Compound	Case	Method	Remark	¹⁷O quadrupole coupling constant (C_Q) [MHz]	EFG tensor asymmetry
low-density non-crystalline InGaZnO4 (mass density 5.24 g/cm³)	O atom (bonded to 2 In and 2 Zn; 3.57 Å from the defect) at an O vacancy (charge 0; the missing O was bonded to 1 In, 1 Ga and 1 Zn; nearest metals Zn at 1.7 Å, In at 1.7 Å, Ga at 2.8 Å, In at 3.1 Å and Ga at 3.3 Å)	r²SCAN	such values missed their lab check; a learned potential made the glass	3.47	0.84